| Formula | System | Functional | Remark | Adsorption energy (negative if bound) [eV] |
|---|---|---|---|---|
| Zr(NEtMe)4 adsorbed on Si0.5Ge0.5(100), with OH on each dimer's Si and H on its Ge, on alternate sides of the row | coverage 0.41 per nm², intact | ωB97M-V//r²SCAN+rVV10 | not checked against measurements; one random arrangement of the alloy; at best metastable, as a reacted form is lower in r2SCAN+rVV10 | -1.07 |